Compound; Case; Theory; Remark; Segregation energy from a substitutional site in bulk NiSi (negative if bound) (most stable site) [eV]
W replacing Si at the (011) twin boundary in NiSi with the MnP structure; solute coverage of one atom per 0.66 nm²; RPBE; not checked against measurements; -0.05